Simulation summary

crystal, space group, case, theory, remark, result
BaNi2P4, I4/mmm, "neutral Ni vacancy (V_Ni), nickel chemical potential at its upper limit", DFT-r2SCAN, -, formation enthalpy 1.56 eV
HfO4Ti, P-1, "neutral Ti vacancy (V_Ti), titanium chemical potential at its upper limit", DFT-r2SCAN, -, formation enthalpy 13.97 eV
Al2BiSe4, P4/nnc, "F-for-Se substitution (F_Se), in the growth limit that most favours this defect", r2SCAN+rVV10 with HSE06 band edges, further charges may be stable, formation energy at the VBM for charge state +1 -0.09 eV; formation energy at the VBM for charge state 0 1.99 eV; formation energy at the VBM for charge state -1 3.91 eV
CaCrO6Te (0001) surface, P-31c, "outermost layer half a layer of Ca, subsurface 3 O, from the bulk band edges", DFT-HSE06, -, ionization energy 5.98 eV
beta-N4Si3, P63/m, O-O pair (O_N–O_N), DFT-HSE06, some electrons of O_N–O_N(-3) may be the host's own; the host may rearrange around O_N(-3); some electrons of O_N(-3) may be the host's own, "Eb (Fermi level at the conduction band minimum, > 0 is attractive) -1.46 eV"
AlAsCdSe, R3m, Cd vacancy (V_Cd), DFT-HSE06, further charges may be stable, (−/2−) defect level above the top of the valence band 1.07 eV; (−/2−) defect level below the bottom of the conduction band 0.94 eV
In2SeTe2, Cc, H at an interstitial site (H_i), DD-RSH-CAM, -, (+/−) defect level above the top of the valence band 1.61 eV; (+/−) defect level below the bottom of the conduction band 0.33 eV
Bi3LaMg3, R-3, "Mg self-interstitial (Mg_i), in the growth limit that most favours this defect", r2SCAN+rVV10 with HSE06 band edges, further charges may be stable, ΔHf (EF = E_VBM + Eg/2) 0.12 eV